DFT results

Task: estimate the r2SCAN+SOC result for Ga2B5N6P (space group R3m, no. 160).
Answer: average volume per atom 8.3 Å3/atom

Task: estimate the PET-OMAD-S (machine-learned potential) result for V2Ga (space group I4/mmm).
Answer: average volume per atom 13.5 Å3/atom

Q: What does HSE06 give for Zn3CdAs4O14 (space group P1, no. 1)?
A: The average volume per atom is 12.5 Å3/atom.

Task: estimate the r2SCAN result for α-ThSi2-type LaGe2 (uniaxial strain ε = +0.5% along [001]).
Answer: average volume per atom 24.1 Å3/atom